Computed values

## (100) L10 CrPt surface (space group P4/mmm)
r²SCAN results
γ_surf: 2.5 J/m²

## (101) monoclinic N3Sc2Zr2 surface (space group C2/m)
r²SCAN results
γ_surf: 1.6 J/m²

## Zr6Sb2N (space group Amm2), (102) surface
r²SCAN results
remark: perhaps lowered by a distortion
γ_surf: 1.2 J/m²

## Li2Sn2S3 (space group C2/c), (11-1) surface
r2SCAN+rVV10 results
γ_surf: 0.3 J/m²

## Sc2GaTe (space group Cmcm), (010) surface
GGA-PBEsol results
γ_surf: 0.3 J/m²

## (010) orthorhombic GeMgNiO4 surface (space group Imma)
r2SCAN+U results
γ_surf: 1.9 J/m²

## (100) cubic Ga2La5Ru3 surface (space group I213)
r²SCAN results
γ_surf: 1.1 J/m²

## (111) cubic Ru3W surface (space group Pm-3m)
r²SCAN results
γ_surf: 2.6 J/m²

## Hf2VFeAl2 (space group Cmcm), (101) surface
r²SCAN results
γ_surf: 2.0 J/m²

## (0001) rhombohedral Ag3PmTe3 surface (space group R-3)
r2SCAN+rVV10 results
γ_surf: 0.6 J/m²

## (130) orthorhombic Sc3Te surface (space group Cmcm)
r²SCAN results
γ_surf: 1.0 J/m²

## Zn2HfO4 (space group C2/m), (100) surface
r²SCAN results
γ_surf: 0.6 J/m²

## (010) monoclinic MgO8Si2Sr3 surface (space group C2/c)
r²SCAN results
γ_surf: 1.2 J/m²

## (100) cubic Bi3Sr4 surface (space group I-43d)
GGA-PBEsol results
γ_surf: 0.5 J/m²

## γ-TiAl (space group P4/mmm), (110) surface
r2SCAN+rVV10 results
γ_surf: 2.0 J/m²

## (31-1) monoclinic GaMoO4 surface (space group C2/m)
r2SCAN+U+rVV10 results
γ_surf: 1.3 J/m²

## (100) cubic Ge3Mg2O8 surface (space group P4332)
r²SCAN results
γ_surf: 1.2 J/m²

## (111) orthorhombic BNiTa surface (space group Cmcm), no spin
r2SCAN+rVV10 results
γ_surf: 3.2 J/m²

## NiPt2Te2 (space group Ibam), (010) surface, no spin
r2SCAN+rVV10 results
γ_surf: 0.4 J/m²

## (10-11) trigonal Bi2O6Sr surface (space group P-31m)
r2SCAN+rVV10 results
γ_surf: 0.9 J/m²

## (11-20) hexagonal AlMnPt surface (space group P63/mmc)
r²SCAN results
γ_surf: 1.8 J/m²

## (214) tetragonal AgIn3Sc4 surface (space group P4/mmm)
r²SCAN results
γ_surf: 1.2 J/m²

## (110) tetragonal Bi2Ga4SnTe surface (space group I-42m)
r2SCAN+rVV10 results
γ_surf: 0.6 J/m²

## (0001) trigonal GeInS3 surface (space group P-31m)
r2SCAN+rVV10 results
γ_surf: 0.1 J/m²